DFT results

| Compound | Space group | Theory | Binding energy of a hydrogen-like donor [meV] | Orbital radius of a hydrogen-like donor [Å] | Static permittivity that screens a point charge |
|---|---|---|---|---|---|
| La3InSe6 | Cmc21, no. 36 | r2SCAN+rVV10 | 101.9 | 5.3 | 13.6 |